[transition-state theory on rev-vdW-DF2//r2SCAN+rVV10] Si(111) surface with all other surface sites capped by H, reaction SiH3Cl(g) → SiH3* + Cl* (dissociative adsorption) at two neighbouring top atoms (bare Si and bare Si), 1.15 nm² cell (remark: r2SCAN+rVV10 missed its lab check on barriers): log10 of the rate of crossing the barrier in s⁻¹ (from the gas at 1 Torr, per free site, 400 °C) = 3.7, log10 of the rate of crossing the barrier in s⁻¹ (from the gas at 1 Torr, per free site, 600 °C) = 3.4, log10 of the rate of crossing the barrier in s⁻¹ (from the gas at 1 Torr, per free site, 800 °C) = 3.2, log10 of the rate of crossing the barrier in s⁻¹ (from the gas at 1 Torr, per free site, 1000 °C) = 3.1